At the PET-OMat-S+D3(BJ) (machine-learned potential) level, Na2ScSbSeS3 (Pm) shows a bulk modulus B of 49 GPa.
According to DFT-HSE06, the (100) surface of Pt4Cu5Al (P-1) (8.4 Å film) has a calculated energy gap of 0.00 eV.
At the DFT-r2SCAN level, a (100) thin film of Ti2WB2 (about 9 Å thick (on the ordered crystal's own axes), with Zr for the outermost Ti) shows a vacuum work function of 3.38 eV.
According to DFT-PBEsol, a Bi-for-Pt substitution (BiPt) in Pt2Al3 (P-3m1, No. 164) (1 in 12) has a near-Fermi-level density of states (DOS, window half-width ≈ 0.4 eV) of 0.245 states/eV per atom.
At the DFT-PBEsol level, In7Te (Fm-3m, No. 225) shows a near-Fermi-level density of states (DOS, window half-width ≈ 0.4 eV) of 0.442 states/eV per atom.
According to r2SCAN+D3(BJ)-ATM, a neutral Te vacancy (next to 6 Sr) in Sr4CaTe5 (I4/mmm) (30-atom cell, from the pure elements) (remark: doubtful: it includes the strain energy of another functional's geometry) has an energy of formation of 4.79 eV.
According to RS-DDH, a Se-for-Te substitution (SeTe) (site 5 of 5) in ordered Bi2S0.5Te2.5 (P1, No. 1) (1 in 15) has a calculated width of the largest electronic gap close to EF of 0.748 eV and a calculated gap between the highest occupied and lowest unoccupied levels of 0.748 eV.
At the DFT-r2SCAN level, Zr6Sc2Si (Immm) shows a near-Fermi-level density of states (DOS, window half-width ≈ 0.4 eV) of 1.084 states/eV per atom and an energy relative to the composition-weighted average of Sc8Si and Zr8Si in their I4/mmm forms of -5.139 meV/atom.